Computed values

diamond cubic Si (Fd-3m, No. 227), Os at an interstitial site, charge -1, spin 1/2, about D2d symmetry, nucleus: Si with 4 Si at 2.35 to 2.36 Å, 5.95 Å from the atom with the most spin, mean of 8 alike; PBEsol on HSE06 geometries; net unpaired spin inside the atomic Voronoi polyhedron: 0.007 electrons